Simulation summary

[PBEsol] VZr2N3 [P-3m1] (remark: doubtful): DOS near EF (about ±0.2 eV) = 0.498 states/eV per atom, G_VRH = 157.5 GPa, E_Hill = 398.1 GPa, C11 = 466.4 GPa, C12 = 155.2 GPa, C13 = 209.9 GPa